Simulation summary

With PBEsol, we obtain for β-TaNO (P21/c) a lowest zone-center optical phonon frequency (negative if imaginary) of 130.7 cm⁻¹, a κ_l,avg (300 K) of 25.68 W/(m·K) and a κ_l,avg (300 K, no isotope scattering) of 25.70 W/(m·K). Calculations on Zr2CoNi (P21/m) with EAM (force field) (remark: doubtful: it relaxed to a cell whose proportions differ from the given one's by over 8%) yield a lowest zone-center optical phonon frequency (negative if imaginary) of 43.86 cm⁻¹. Calculations on Y2SnS4 (C2/m) with r²SCAN yield a lowest zone-center optical phonon frequency (negative if imaginary) of 24.35 cm⁻¹. With r²SCAN, we obtain for Co2Pt2IrAl (P4mm) a lowest zone-center optical phonon frequency (negative if imaginary) of 75.48 cm⁻¹. Calculations on B3N2P (Imm2) (+3.6% biaxial strain in the (100) plane) with SOGGA11 yield a lowest zone-center optical phonon frequency (negative if imaginary) of 354.1 cm⁻¹. With HSE12, we obtain for ZrCu2Hg (Fm-3m) a lowest zone-center optical phonon frequency (negative if imaginary) of 126.6 cm⁻¹. Calculations on Pt3CuAl2 (P3m1) (+3.6% biaxial strain in the (0001) plane, other dimensions held) with PBEsol yield a lowest zone-center optical phonon frequency (negative if imaginary) of 28.37 cm⁻¹. Calculations on γ-indium monoselenide ((0001) plane strained biaxially by -1%) with rev-vdW-DF2 yield a lowest zone-center optical phonon frequency (negative if imaginary) of 37.35 cm⁻¹, a κ_l,avg (300 K) of 6.743 W/(m·K), a basal-plane (⊥ c) lattice thermal conductivity at T = 300 K of 9.401 W/(m·K), a lattice contribution to the c-axis thermal conductivity at 300 K of 1.427 W/(m·K) and a κ_l,avg (300 K, no isotope scattering) of 6.870 W/(m·K). In experiments on unstrained InSe (γ, R3m), the thermal conductivity is 8.5 W/(m K) (in the basal plane) and the thermal conductivity is 0.76 W/(m K) (along c). With PET-MAD-S 1.6 (machine-learned potential), we obtain for GaAl3N3P (Cm) (-1.5% biaxial strain in the (010) plane) a lowest zone-center optical phonon frequency (negative if imaginary) of 160.1 cm⁻¹. With r²SCAN, we obtain for CoNi3 (R-3m) (+2.4% (0001) biaxial strain, out-of-plane dimension fixed) a lowest zone-center optical phonon frequency (negative if imaginary) of 100.3 cm⁻¹. Calculations on BaBi2Se4 (R-3m) with rVV10 yield a lowest zone-center optical phonon frequency (negative if imaginary) of 26.74 cm⁻¹. With PET-OMat-S (machine-learned potential), we obtain for Sc2SbBi (P63/mmc) (at 4 gigapascals) a lowest zone-center optical phonon frequency (negative if imaginary) of 58.28 cm⁻¹. Calculations on CdZn2S3 (P3m1) (at 1.5 gigapascals) with r²SCAN yield a lowest zone-center optical phonon frequency (negative if imaginary) of 44.15 cm⁻¹. Calculations on InGa3AlN5 (R3m) ((0001) plane strained biaxially by +0.8%) with PBEsol yield a lowest zone-center optical phonon frequency (negative if imaginary) of 67.67 cm⁻¹. Calculations on AlInSbBi (Pmm2) ((010) plane strained biaxially by -2.4%) with r²SCAN yield a lowest zone-center optical phonon frequency (negative if imaginary) of 35.72 cm⁻¹. With r²SCAN, we obtain for Ta5Pt (Cmmm) a lowest zone-center optical phonon frequency (negative if imaginary) of 82.23 cm⁻¹.